DFT results

compound & space group & case & theory & remark & result & experiment \\
\hline
Mg1 Pb4 Se3 Te2 & R3m & - & DFT (PBE) & - & ΔEf -0.6 eV atom⁻¹ & - \\
N4 Nb1 O4 Ta3 & Cm & - & LDA+U & - & hole eff. mass (directional harmonic avg.) 1.018 m_0 & - \\
Al1 B7 N8 & Cm & at 1 GPa & r2SCAN+D3(BJ) & - & electron effective mass m* 1.64 m_0 & - \\
tetragonal PbTiO3 & P4mm & +3% uniaxial strain along [110] & DFT (PBEsol) & doubtful & static dielectric constant ε0 321 & unstrained PbTiO3 (P4mm): static permittivity 190 (ceramic, bulk) \\
Re1 Se1 Te1 & R3m & - & rev-vdW-DF2 & - & ΔEf 0.1 eV atom⁻¹ & - \\
Ge4SSe3 & Pm & -1% biaxial strain in the (001) plane & GLLB-SC & - & hole eff. mass (directional harmonic avg.) 0.669 m_0 & - \\
Al2 Bi1 La1 O6 & Imm2 & - & HSE06 hybrid DFT & - & computed band-gap energy 4.1 eV & - \\
SiPbN2F2 & Cmmm & - & PBE+D3(BJ) & doubtful & cell parameter a 6.388 Å; lattice constant b 7.606 Å; ⟨dNN⟩ (Pb site, 6-fold coordination) 2.329 Å & - \\
Ga1 In1 N1 Sb1 & R3m & - & TPSS & doubtful: it includes the strain energy of another functional's geometry & ΔEf 0.2 eV atom⁻¹ & - \\
Ge5 Se6 Sn1 & Pm & +1% biaxial strain in the (001) plane & HSE06 hybrid DFT & - & computed direct band gap 0.275 eV & - \\
Mg1 S1 Se1 Zn1 & P3m1 & - & PET-OMat-S (machine-learned potential) & - & ΔEf -1.0 eV atom⁻¹ & - \\
Hf1 Mo1 S3 Te1 & P3m1 & +2% biaxial strain in the (0001) plane, other dimensions held & rev-vdW-DF2 & - & mean nearest-neighbour distance 2.559 Å; d_min(Hf–first shell) 2.552 Å; maximum first-shell Hf–neighbour separation r_max 2.571 Å & - \\